First-principles data

r²SCAN gives C on O's site next to Ta on Hf's site in HfO2 in Pca21 (charge -3, at a 4-fold site of O, C1 symmetry, local vibrational mode: the only one, mainly a stretch of Ta-C) (remark: its lab check passed, but had no case like this) an ω_harm of 868 1/cm and an ω_harm (¹²C → ¹³C at the defect's C) of 840 1/cm.
rev-vdW-DF2//r2SCAN+rVV10 gives the reaction OH* + H2S → SH* + H2O (surface group's replacement) on hydroxylated wurtzite ZnO(0001), with 5.6 bridging OH per nm² (1.08 nm² cell) (remark: not checked against measurements; the polar slab has an unscreened field; the product isn't quite the equation's) a reaction energy ΔE, separated reactants → adsorbed products (before desorption) of -1.71 eV.
DD-PBE0 on HSE06 geometries gives a Na_Al center in AlN (charge 0, spin 1, about Cs symmetry, nucleus: Al with 4 N at 1.87 to 1.89 Å, 1.89 Å from the atom with the most spin, mean of 2 alike) a quadrupole coupling constant C_Q(²⁷Al) of 4.32 MHz and a net unpaired spin inside the atomic Voronoi polyhedron of -0.003 electrons.
ωB97X-D3(BJ) gives gaseous Pt(CO)3(py)⁻ (doublet, in loosely held pieces, anion of: tricarbonyl(pyridine)platinum) a shortest Pt–C distance of 1.903 Å and a d(Pt–N) of 6.975 Å.
ωB97M-V/C-PCM//B3LYP-D4 predicts that the oxidative attack of aqueous H₂O₂, accompanied by the F⁻ ion, on the Ge–Si bond of the SiGe model cluster Ge(SiH₃)₂(OH)-SiH₃ (3 extra explicit H2O, preassociated etchant at 1 mol/L, multistep oxidation) (remark: this method missed its lab check; no saddle was found, so a constrained structure stands in for it) has a free energy of the second transition state (Ge–Si bond breaking) relative to the isolated reactants at 25 °C of 21.7 kJ mol⁻¹ and a G(TS3) − ΣG(isolated reactants) for Si–O bond making with H transfer at 25 °C of 22.7 kJ mol⁻¹.
RPBE//rev-vdW-DF2 gives adsorbed CHCC → adsorbed CCC + adsorbed H on η2-CuAl(001) with Al/Cu termination, lattice axes labelled so that b < c < a (remark: not checked against measurements) an energy of reaction with all species adsorbed separately of 1.54 eV.
TASK on r2SCAN geometries predicts that β-Ga2O3 (C2/m) with I on 5.56% of the O sites (3.2×10²¹ cm⁻³) (periodic array of neutral dopants, site beside 3 Ga (1 of them tetrahedral), at the undoped r2SCAN lattice, no spin-orbit coupling) (remark: not checked against measurements; the valence band edge is ill-defined) has a shift caused by doping in the lowest of the levels split from the top of the valence band of -0.277 eV, a spectral weight of the lowest VBM-derived level of 48 %, a shift of the second-lowest VBM sublevel (doped − undoped) of 1.108 eV and a spectral weight (SW) of the second lowest of the levels split from the top of the valence band of 26 %.
GGA-PBEsol gives an isolated Co adatom at the A-type step (square microfacet) of Ru(0001) (remark: the same calculation in r2SCAN+rVV10 missed its lab check on barriers) a hopping activation energy on the upper side of the step, on the terrace of 0.362 eV, an E_d for hopping along the lower side of the step edge of 0.925 eV, a step-edge crossing barrier for a downward hop, referenced to the adatom at the upper edge of 0.738 eV, an Ehrlich-Schwoebel (ES) barrier, hopping mechanism, as descent saddle minus terrace saddle of 0.543 eV, a downhill exchange barrier at the step, from the upper edge of 0.717 eV and an Ehrlich-Schwoebel (ES) barrier, exchange mechanism, as descent saddle minus terrace saddle of 0.521 eV.
r²SCAN gives cubic CuZn in Pm3̄m, no. 221 (under (110)[11̄1] shear, all other stress components relaxed) (remark: so low a stress is rough, and there may be a later peak) a true shear stress at a shear strain of 7% of 0.58 GPa.
rev-vdW-DF2 predicts that one Zr atom filling a single Co vacancy 0.2 Å beneath the Al/Co-terminated (110) facet of CoAl has a Zr height above the topmost atoms of the clean surface of 0.56 Å, an off-center displacement of Zr of 0.76 Å, a shortest Zr–Al distance of 2.69 Å, a shortest Zr–Co distance of 2.84 Å, a net Bader charge of Zr of 0.79 e and a largest shift in a host atom's position of 0.22 Å.
transition-state theory with Eckart tunneling on PBE0-D3(BJ)//ωB97X-D3(BJ) predicts that the gas-phase oxidative addition Pt(acac)2 + CH4 → PtH(acac)2(CH3) (acac: acetylacetonate) (remark: the same calculation in ωB97M-V missed its lab check on rates; may be far slower at low pressure) has a log10(k_∞/cm³ molecule⁻¹ s⁻¹) at 100 °C of -34.0, a log10(k_∞/cm³ molecule⁻¹ s⁻¹) at 200 °C of -29.3, a log10(k_∞/cm³ molecule⁻¹ s⁻¹) at 300 °C of -26.2 and a log10(k_∞/cm³ molecule⁻¹ s⁻¹) at 400 °C of -24.0.
rev-vdW-DF2 gives Al(C2H5)Br adsorbed on Al-terminated D023-ZrAl3(110) (remark: this method missed its lab check) an E_form using solid Al and HBr, CH₄ and H₂ gases as references of -0.99 eV.